molybdenum phosphide (MoP) (P-6m2), Fe_{P}; optB86b-vdW on r2SCAN geometries (remark: not checked against measurements); solution energy (against bulk Fe and bulk P) 3.16 eV
interstitial Au in OSG (SiCOH) (a quarter of bridging linkages CH₂), in charge state -1, EF = (E_VBM + E_CBM)/2, averaged over the most favourable site per cell; PBEsol on r2SCAN geometries (remark: not checked against measurements; the glass is a bond-switching model); solution energy (against bulk Au) 2.64 eV; solution energy (against a free Au atom) -1.10 eV
Sc₂O₃ in the amorphous state, one H2 molecule, lowest-energy interstitial site of one cell, centre 2.07 Å from the nearest pristine host atom, shortest contact with the host H···O 1.84 Å; r2SCAN+rVV10 (remark: not checked against measurements; a learned potential made the glass; for the intact gas, which may also react with the glass); solution energy (from the free gas, negative if bound) 0.48 eV; zero-point correction to the solution energy 0.22 eV
GeS₂ in the amorphous state, one HCl molecule, lowest-energy interstitial site of one cell, centre 2.92 Å from the nearest pristine host atom, shortest contact with the host H···S 2.12 Å; r2SCAN+rVV10 (remark: not checked against measurements; a learned potential made the glass; for the intact gas, which may also react with the glass); solution energy (from the free gas, negative if bound) -0.36 eV; zero-point correction to the solution energy 0.04 eV
tantalum carbide (TaC) (Fm-3m), Nb_{Ta}, chemical-potential range limited by precipitation of the pure elements or by vacancies forming spontaneously, without other compounds as competing phases; RPBE on r2SCAN geometries (remark: not checked against measurements); solution energy (Ta-rich, Nb from bulk Nb) -0.84 eV; solution energy (C-rich, Nb from bulk Nb) -1.26 eV
a-SiOₓ, x = 1.5, with a single Ti interstitial, in charge state +2, EF = (E_VBM + E_CBM)/2, averaged over the most favourable site per cell; HSE06 on r2SCAN geometries (remark: not checked against measurements; the glass is a bond-switching model; the glass settled further in some cells); solution energy (against a free Ti atom) -1.89 eV
palladium silicide (Pd₂Si) (P-62m), Mn_{Pd}, lowest-energy inequivalent site, rich limits bounded by the elemental phases or spontaneous vacancy formation, competing compounds not considered; PBEsol on r2SCAN geometries (remark: not checked against measurements); solution energy (Pd-rich, Mn from bulk Mn) 1.15 eV; solution energy (Si-rich, Mn from bulk Mn) 0.00 eV
Mo₃Al (Pm-3n), Os_{Mo}, chemical-potential range limited by precipitation of the pure elements or by vacancies forming spontaneously, without other compounds as competing phases; r2SCAN (remark: not checked against measurements); solution energy (Mo-rich, Os from bulk Os) 0.22 eV; solution energy (Al-rich, Os from bulk Os) -0.12 eV
TiSi (Pnma), Cd on Ti's site, rich limits set by the pure elements or spontaneous vacancies, ignoring other compounds; optB86b-vdW on r2SCAN geometries (remark: not checked against measurements); solution energy (Ti-rich, Cd from bulk Cd) 3.77 eV; solution energy (Si-rich, Cd from bulk Cd) 2.23 eV
titanium disilicide (TiSi₂) (Cmcm), Hf_{Si}, lowest-energy inequivalent site; optB86b-vdW on r2SCAN geometries (remark: not checked against measurements); solution energy (against bulk Hf and bulk Si) 0.97 eV
Ru2Al3 (I4/mmm), Ga on Al's site, the lowest of the inequivalent sites, rich limits set by the pure elements or spontaneous vacancies, ignoring other compounds; optB86b-vdW on r2SCAN geometries (remark: not checked against measurements); solution energy (Ru-rich, Ga from bulk Ga) -0.54 eV; solution energy (Al-rich, Ga from bulk Ga) 0.58 eV
an extra Mg atom in amorphous TiB2, relaxed from the largest voids, mean over sites; RPBE on r2SCAN geometries (remark: not checked against measurements; a learned potential made the glass; the glass settled further at some sites; an estimate, as the glass settled further at some sites); solution energy (against bulk Mg) 0.36 eV
As₂Se₃ in the amorphous state, one H2 molecule, lowest-energy interstitial site of one cell, centre 3 Å from the nearest pristine host atom, shortest contact with the host H···Se 3.00 Å; r2SCAN+rVV10 (remark: not checked against measurements; a learned potential made the glass); solution energy (from the free gas, negative if bound) -0.07 eV; zero-point correction to the solution energy 0.07 eV
NbC (Fm-3m), O trapped at a vacancy of Nb, O next to 5 Nb, host C displaced off the lattice sites, including the vacancy's formation, O taken from O2 gas, removed Nb referred to the pure element; r2SCAN (remark: not checked against measurements; the defect's cell may have distorted, which slightly raises its energy); solution energy (without zero-point energy) 2.14 eV; solution energy (with zero-point energy) 2.15 eV
Y₂Si₂O₇ in the amorphous state, one He atom, lowest-energy interstitial site of one cell, centre 2.51 Å from the nearest pristine host atom, shortest contact with the host He···O 2.54 Å; PBE0-D3(BJ) on r2SCAN+rVV10 geometries (remark: not checked against measurements; a learned potential made the glass); solution energy (from the free gas, negative if bound) 0.06 eV
CoSi2 (Fm-3m), K on Co's site; RPBE on r2SCAN geometries (remark: not checked against measurements); solution energy (against bulk K and bulk Co) 6.68 eV
Al (Fm-3m), Ga on Al's site; optB86b-vdW on r2SCAN geometries (remark: not checked against measurements); solution energy (against bulk Ga) 0.13 eV
Ir (Fm-3m), Ar trapped at a vacancy, Ar next to 12 Ir, including the vacancy's formation, Ar taken from Ar gas; RPBE on rescaled r2SCAN geometries (remark: not checked against measurements); solution energy (without zero-point energy) 8.49 eV; solution energy (with zero-point energy from r2SCAN) 8.53 eV
additional rhodium atom in the amorphous GeS₂ matrix, in charge state +1, EF = (E_VBM + E_CBM)/2, averaged over the most favourable site per cell; PBEsol on r2SCAN geometries (remark: not checked against measurements; a learned potential made the glass; the guest binds to a flaw of the glass in some cells; the glass settled further in some cells); solution energy (against bulk Rh) 0.01 eV; solution energy (against a free Rh atom) -6.67 eV
TiAlN₂ (I4₁/amd), Sb_{Ti}, ordered alloy; optB86b-vdW on r2SCAN geometries (remark: not checked against measurements); solution energy (against bulk Sb and bulk Ti) 8.16 eV
added Mo atom in borophosphosilicate glass, 3 B + 2 P per 14 Si, in charge state +3, EF = (E_VBM + E_CBM)/2, averaged over the most favourable site per cell; r2SCAN (remark: not checked against measurements; the glass is a bond-switching model); solution energy (against bulk Mo) 6.72 eV; solution energy (against a free Mo atom) 1.10 eV
tantalum nitride (TaN) (P-6m2), Mgᵢ; optB86b-vdW on r2SCAN geometries (remark: not checked against measurements); solution energy (against bulk Mg) 9.84 eV
Ta₄N₃ (I4/mmm), Ca_{Ta}, B1-derived structure with ordered vacancies, energetically preferred inequivalent site; r2SCAN (remark: not checked against measurements; the ideal crystal is unstable in this method); solution energy (against bulk Ca and bulk Ta) -0.19 eV
interstitial Rh in OSG (SiCOH) (a quarter of bridging linkages CH₂), net charge 0, mean of per-cell minimum-energy sites; PBEsol on r2SCAN geometries (remark: not checked against measurements; the glass is a bond-switching model); solution energy (against bulk Rh) 3.76 eV; solution energy (against a free Rh atom) -2.91 eV
Ti2AlN (P63/mmc), Sn on Ti's site; optB86b-vdW on r2SCAN geometries (remark: not checked against measurements); solution energy (against bulk Sn and bulk Ti) 3.92 eV
nickel disilicide (NiSi₂) (Fm-3m), Ta_{Ni}; PBEsol on r2SCAN geometries (remark: not checked against measurements); solution energy (against bulk Ta and bulk Ni) 2.97 eV
Y atom dissolved interstitially in amorphous SiOCN with 11% H content, in charge state +3, EF = (E_VBM + E_CBM)/2, averaged over the most favourable site per cell; r2SCAN+rVV10 on r2SCAN geometries (remark: not checked against measurements; the glass is a bond-switching model; the glass settled further in some cells); solution energy (against bulk Y) 1.15 eV; solution energy (against a free Y atom) -3.19 eV
tantalum diboride (TaB₂) (P6/mmm), C bound to the B vacancy, 3-fold B-coordinated C, relative to the defect-free host, chemical potentials of diamond and pure B; RPBE on rescaled r2SCAN geometries (remark: not checked against measurements; the real crystal is probably full of vacancies, unlike this ideal one); solution energy (without zero-point energy) 2.68 eV
interstitial Co in organosilicate glass (SiCOH), CH3/Si = 1/3, in charge state +2, EF = (E_VBM + E_CBM)/2, averaged over the most favourable site per cell; r2SCAN (remark: not checked against measurements; the glass is a bond-switching model); solution energy (against bulk Co) 4.44 eV; solution energy (against a free Co atom) -0.18 eV
an extra Ni atom in amorphous La2Si2O7, charge +1, Fermi level at mid-gap, mean over cells' lowest sites; r2SCAN+rVV10 on r2SCAN geometries (remark: not checked against measurements; a learned potential made the glass; the glass settled further in some cells); solution energy (against bulk Ni) 0.72 eV; solution energy (against a free Ni atom) -4.12 eV
nickel monoaluminide (NiAl) (Pm-3m), La_{Al}, chemical-potential range limited by precipitation of the pure elements or by vacancies forming spontaneously, without other compounds as competing phases; RPBE on r2SCAN geometries (remark: not checked against measurements); solution energy (Ni-rich, La from bulk La) 2.29 eV; solution energy (Al-rich, La from bulk La) 3.33 eV
trimolybdenum silicide (Mo₃Si) (Pm-3n), Ta_{Si}; RPBE on r2SCAN geometries (remark: not checked against measurements); solution energy (against bulk Ta and bulk Si) 1.84 eV